When the 180° domain wall on (010) in polar orthorhombic (Pca21) HfO2 (with the tetragonal pattern kept and the polar layers shifted by half a cell, strained across the polar axis by -1.5% along a and 0% along b) is calculated with r2SCAN+rVV10, the average length of the bonds formed by Hf within a ferroelectric domain is 2.136 Å, the d_mean(Hf) at the domain wall is 2.168 Å and the mean bond length about Hf atoms at the energy maximum along the wall-migration path is 2.215 Å.